Calculated properties

We ran PBE on tetragonal NaMn2InS4 (space group I-42m, No. 121) and found that its density is 3.278 g/cc, its mean nearest-neighbour (NN) spacing is 2.451 Å, its lattice parameter along the a axis is 5.831 Å, its unit-cell parameter c is 11.20 Å and its mean bond length between the S site and its 4 nearest neighbours is 2.499 Å.
We ran PBE on hexagonal Mg2Ni (under 5 GPa) and found that its mean density of states in a window of roughly ±0.4 eV centred on E_F is 0.479 states/eV per atom.
When VTaO4 (space group Cmmm) (-1% biaxial strain in the (100) plane) is calculated with PET-OMat-S (machine-learned potential), the energy relative to the unstrained structure is 3.583 meV atom⁻¹ and the average in-plane stress (tensile positive) is -5.128 GPa.
When Sn2SSe (space group Fd-3m) is calculated with PET-OMat-S (machine-learned potential), the atomic volume is 26.4 A^3/atom.
We ran vdW-DF-C09 on AlB7N8 (space group Cm) (at 2 GPa) and found that its average electron effective mass is 1.78 mₑ.
We ran PET-OMat-S+D3(BJ) (machine-learned potential) on monoclinic WMo3S6Se2 (space group Pm, No. 6) (+1% axial strain along [010] at fixed cross-section) and found that its energy relative to the unstrained structure is 1.151 meV atom⁻¹ and its uniaxial normal stress (compression negative) is 1.976 GPa.
When Zn2As2O7 (space group C2/m) (+2% biaxial strain in the (010) plane) is calculated with PET-OMat-S (machine-learned potential), the energy relative to the unstrained structure is 4.561 meV atom⁻¹ and the average in-plane stress (tensile positive) is 2.909 GPa.
When tetragonal In5Bi3 (space group I4/mcm, No. 140) (+1.5% [110] uniaxial strain) is calculated with PBE, the atomic volume is 29.6 A^3/atom.
We ran r2SCAN+rVV10 on orthorhombic Ta2TiCN2 (space group Amm2, No. 38) and found that its mean density of states in a window of roughly ±0.2 eV centred on E_F is 0.406 states/eV per atom.
We ran PBEsol on tetragonal ErCoAgB2 (space group I-4m2, No. 119) and found that its magnetic moment per atom is 0.53 μB per atom.
We ran LDA on cubic Tl2TeCl6 (space group Fm-3m, No. 225) (+2% axial strain along [001] at fixed cross-section) and found that its mean nearest-neighbour (NN) spacing is 2.726 Å, its minimum distance from Te to its nearest neighbors is 2.518 Å and its d_max from Te to its first coordination shell is 2.528 Å.
When trigonal Hf2ZrSe6 (space group P-3m1, No. 164) is calculated with SevenNet-0+D3(BJ) (machine-learned potential), the atomic volume is 24.2 A^3/atom.
When W3MoO12 (space group P4) (-3% biaxial strain in the (001) plane, other dimensions held) is calculated with PW91+U, the theoretical direct band gap is 1.259 eV.
When tetragonal In3La (space group P4/mmm, No. 123) (constrained to the Li3La lattice) is calculated with PBEsol (remark: doubtful), the mean density of states in a window of roughly ±0.2 eV centred on E_F is 0.668 states/eV per atom and the mean Fermi velocity ⟨v_F⟩ is 5.271 10⁵ m/s.
When Pb2ZrHfO6 (space group P4mm) is calculated with PBEsol, the atomic volume is 14.2 A^3/atom.
When trigonal Cu2AlGaO4 (space group P-3m1, No. 164) (-1.6% biaxial strain parallel to (10-10)) is calculated with SevenNet-l3i5 (machine-learned potential), the energy relative to the unstrained structure is 7.326 meV atom⁻¹ and the average in-plane stress (tensile positive) is -6.985 GPa.